Computed values

Formula  Space group  System  Theory  Result
Pt5PdCu4(110) slab  P4/mmm  5.8 Å thick  DFT-PBEsol  surface formation energy 2.17 J m⁻²
ZrICl  C2/m  -  rVV10  shear modulus (VRH average) 18.64 GPa; modulus of elasticity (Hill average) 47.02 GPa; ν (Hill average) 0.261